First-principles data

Q: What does r²SCAN give for an In atom (with a share of the trapped electrons; neighbours O at 2.19, 2.23, 2.35 and 2.36 Å; nearest metal Zn at 2.69 Å; 3.23 Å from the defect) at interstitial H (charge -1; as a hydroxyl; nearest metals Ga at 2.5 Å, In at 2.6 Å, Zn at 2.8 Å, Zn at 2.9 Å and In at 3.1 Å) in InGaZnO4 in the amorphous state (remark: such values missed their lab check, which had only other elements; a learned potential made the glass; it may ionize in a larger cell; metals trap two of the electrons, and in HSE06 such forms are almost never as stable as charge +1; the sign means little, as η is near 1)?
A: The quadrupole coupling constant C_Q of ¹¹⁵In is 237 MHz and the asymmetry parameter of the nuclear quadrupole interaction is 0.97.